We ran r2SCAN on barium aluminum nitride (Ba3Al2N4) (space group C2/c) and found that its root-mean-square displacement of Ba along one axis at 0 K is 0.041 Å, its root-mean-square displacement of Al along one axis at 0 K is 0.045 Å and its root-mean-square displacement of N along one axis at 0 K is 0.060 Å.

When Al11O15N (space group P1) is calculated with r2SCAN, the root-mean-square displacement of Al along one axis at 0 K is 0.042 Å, the root-mean-square displacement of O along one axis at 0 K is 0.049 Å and the root-mean-square displacement of N along one axis at 0 K is 0.046 Å.

When the Ba-Sr-Au-Bi compound BaSrAuBi (space group F-43m) is calculated with r2SCAN+rVV10, the root-mean-square displacement of Ba along one axis at 0 K is 0.042 Å, the root-mean-square displacement of Sr along one axis at 0 K is 0.049 Å, the root-mean-square displacement of Au along one axis at 0 K is 0.052 Å and the root-mean-square displacement of Bi along one axis at 0 K is 0.038 Å.

When lead tin telluride (PbSnTe2) (space group R-3m) is calculated with r2SCAN+rVV10, the root-mean-square displacement of Pb along one axis at 0 K is 0.042 Å, the root-mean-square displacement of Sn along one axis at 0 K is 0.048 Å and the root-mean-square displacement of Te along one axis at 0 K is 0.042 Å.

When scheelite-type BaWO4 is calculated with r2SCAN, the root-mean-square displacement of Ba along one axis at 0 K is 0.038 Å, the root-mean-square displacement of W along one axis at 0 K is 0.033 Å and the root-mean-square displacement of O along one axis at 0 K is 0.064 Å.

We ran r2SCAN+rVV10 on Sr5Sb3F (space group I4/mcm) and found that its root-mean-square displacement of Sr along one axis at 0 K is 0.047 Å, its root-mean-square displacement of Sb along one axis at 0 K is 0.042 Å and its root-mean-square displacement of F along one axis at 0 K is 0.064 Å.

We ran r2SCAN on rorisite (CaClF) (space group P4/nmm) and found that its root-mean-square displacement of Ca along one axis at 0 K is 0.051 Å, its root-mean-square displacement of Cl along one axis at 0 K is 0.057 Å and its root-mean-square displacement of F along one axis at 0 K is 0.060 Å.

We ran r2SCAN+rVV10 on Sr5Si2P6 (space group Pbam) and found that its root-mean-square displacement of Sr along one axis at 0 K is 0.043 Å, its root-mean-square displacement of Si along one axis at 0 K is 0.050 Å and its root-mean-square displacement of P along one axis at 0 K is 0.051 Å.

When scandium aluminum nitride (ScAlN2) (space group Pmc2_1) is calculated with r2SCAN, the root-mean-square displacement of Sc along one axis at 0 K is 0.040 Å, the root-mean-square displacement of Al along one axis at 0 K is 0.044 Å and the root-mean-square displacement of N along one axis at 0 K is 0.052 Å.

We ran r2SCAN on manganese aluminum silicide (Mn4Al13Si4) (space group F-43m) and found that its root-mean-square displacement of Mn along one axis at 0 K is 0.038 Å, its root-mean-square displacement of Al along one axis at 0 K is 0.054 Å and its root-mean-square displacement of Si along one axis at 0 K is 0.048 Å.

When BaBi3Fe3TiO12 (space group R3) is calculated with r2SCAN+U, the root-mean-square displacement of Ba along one axis at 0 K is 0.034 Å, the root-mean-square displacement of Bi along one axis at 0 K is 0.033 Å, the root-mean-square displacement of Fe along one axis at 0 K is 0.039 Å, the root-mean-square displacement of Ti along one axis at 0 K is 0.038 Å and the root-mean-square displacement of O along one axis at 0 K is 0.058 Å.

We ran r2SCAN on half-Heusler YNiBi and found that its root-mean-square displacement of Y along one axis at 0 K is 0.038 Å, its root-mean-square displacement of Ni along one axis at 0 K is 0.045 Å and its root-mean-square displacement of Bi along one axis at 0 K is 0.030 Å.

We ran r2SCAN on scandium arsenide (Sc3As2) (space group Pnma) and found that its root-mean-square displacement of Sc along one axis at 0 K is 0.046 Å and its root-mean-square displacement of As along one axis at 0 K is 0.040 Å.

When cesium sodium telluride (CsNaTe) (space group P4/nmm) is calculated with r2SCAN+rVV10, the root-mean-square displacement of Cs along one axis at 0 K is 0.052 Å, the root-mean-square displacement of Na along one axis at 0 K is 0.074 Å and the root-mean-square displacement of Te along one axis at 0 K is 0.046 Å.

We ran r2SCAN+U+rVV10 on scacchite (MnCl2) (space group R-3m) and found that its root-mean-square displacement of Mn along one axis at 0 K is 0.053 Å and its root-mean-square displacement of Cl along one axis at 0 K is 0.058 Å.

When Ba7Bi(BO3)6 (space group R-3) is calculated with r2SCAN, the root-mean-square displacement of Ba along one axis at 0 K is 0.040 Å, the root-mean-square displacement of Bi along one axis at 0 K is 0.031 Å, the root-mean-square displacement of B along one axis at 0 K is 0.056 Å and the root-mean-square displacement of O along one axis at 0 K is 0.066 Å.

When strontium copper zinc oxide (Sr9Cu2Zn4O14) (space group C2/m) is calculated with r2SCAN, the root-mean-square displacement of Sr along one axis at 0 K is 0.040 Å, the root-mean-square displacement of Cu along one axis at 0 K is 0.045 Å, the root-mean-square displacement of Zn along one axis at 0 K is 0.041 Å and the root-mean-square displacement of O along one axis at 0 K is 0.060 Å.

When CuAlSeS (space group I2_12_12_1) is calculated with r2SCAN, the root-mean-square displacement of Cu along one axis at 0 K is 0.054 Å, the root-mean-square displacement of Al along one axis at 0 K is 0.051 Å, the root-mean-square displacement of Se along one axis at 0 K is 0.041 Å and the root-mean-square displacement of S along one axis at 0 K is 0.050 Å.

When neodymium manganese gallium sulfide (Nd3MnGaS7) (space group P6_3) is calculated with r2SCAN, the root-mean-square displacement of Nd along one axis at 0 K is 0.037 Å, the root-mean-square displacement of Mn along one axis at 0 K is 0.050 Å, the root-mean-square displacement of Ga along one axis at 0 K is 0.043 Å and the root-mean-square displacement of S along one axis at 0 K is 0.051 Å.

We ran r2SCAN+U on orthorhombic GdTiO3 and found that its root-mean-square displacement of Gd along one axis at 0 K is 0.032 Å, its root-mean-square displacement of Ti along one axis at 0 K is 0.037 Å and its root-mean-square displacement of O along one axis at 0 K is 0.056 Å.

When barium copper arsenide (BaCu2As2) (space group I4/mmm) is calculated with r2SCAN, the root-mean-square displacement of Ba along one axis at 0 K is 0.040 Å, the root-mean-square displacement of Cu along one axis at 0 K is 0.053 Å and the root-mean-square displacement of As along one axis at 0 K is 0.046 Å.

When SrMoSbO6 (space group P-31c) is calculated with r2SCAN+U, the root-mean-square displacement of Sr along one axis at 0 K is 0.044 Å, the root-mean-square displacement of Mo along one axis at 0 K is 0.035 Å, the root-mean-square displacement of Sb along one axis at 0 K is 0.033 Å and the root-mean-square displacement of O along one axis at 0 K is 0.058 Å.

We ran r2SCAN on Li2WO3(TeO3) (space group P2_1/c) and found that its root-mean-square displacement of Li along one axis at 0 K is 0.088 Å, its root-mean-square displacement of W along one axis at 0 K is 0.030 Å, its root-mean-square displacement of Te along one axis at 0 K is 0.034 Å and its root-mean-square displacement of O along one axis at 0 K is 0.060 Å.

When zinc cobalt oxide (Zn2CoO4) (space group P4_122) is calculated with r2SCAN+U, the root-mean-square displacement of Zn along one axis at 0 K is 0.041 Å, the root-mean-square displacement of Co along one axis at 0 K is 0.033 Å and the root-mean-square displacement of O along one axis at 0 K is 0.052 Å.